Calculations on orthorhombic AlCaCu4 (Cmmm) with r²SCAN yield a critical temperature for superconductivity with Coulomb parameter μ* = 0.10 of 0.25 K and a critical temperature for superconductivity with Coulomb parameter μ* = 0.16 of 0.00 K.
Calculations on orthorhombic Cu4Ge2Sc3Si2 (Immm) with r²SCAN yield a critical temperature for superconductivity with Coulomb parameter μ* = 0.10 of 0.00 K and a critical temperature for superconductivity with Coulomb parameter μ* = 0.16 of 0.00 K.